[DFT-PBE] LiAg₃O₂ (R3̄m, No. 166): elastic stiffness coefficient c13 = 59.87 GPa, elastic stiffness coefficient c33 = 85.10 GPa, elastic stiffness coefficient c44 = 7.37 GPa
[DFT (LDA)] Cd2Cl3Br (P3m1): elastic stiffness coefficient c13 = 18.60 GPa, elastic stiffness coefficient c33 = 33.04 GPa, elastic stiffness coefficient c44 = 9.83 GPa
[DFT-PBE] CsPbCl₂Br perovskite (P4/mmm, No. 123): elastic stiffness coefficient c13 = 6.65 GPa, elastic stiffness coefficient c33 = 44.76 GPa, elastic stiffness coefficient c44 = 4.64 GPa, Poisson's ratio (Voigt–Reuss–Hill average) = 0.306, aggregate compressional wave velocity VP = 2.842 km/s, vt (polycrystal) = 1.504 km/s
[r²SCAN+D3(BJ)] α-HgI₂: elastic stiffness coefficient c13 = 10.57 GPa, elastic stiffness coefficient c33 = 14.79 GPa, elastic stiffness coefficient c44 = 6.25 GPa, Poisson's ratio (Voigt–Reuss–Hill average) = 0.327 [experiment: Poisson's ratio = 0.328 (tetragonal, 293 K, Hill average from single-crystal constants, ultrasonic pulse)]